DFT results

Calculations on Ag4MgMo2Te8O24 (space group P1) with r2SCAN+U yield a volume per atom of 15 Å^3/atom.
With DFT-r2SCAN, we obtain for LuNiC2 (space group Amm2) a partial DOS of Lu 5d states at E_F per eV and Lu atom of 0.32, a partial DOS of Lu 4f states at E_F per eV and Lu atom of 0.002, a partial DOS of Ni 3d states at E_F per eV and Ni atom of 0.26 and a partial DOS of C 2p states at E_F per eV and C atom of 0.13.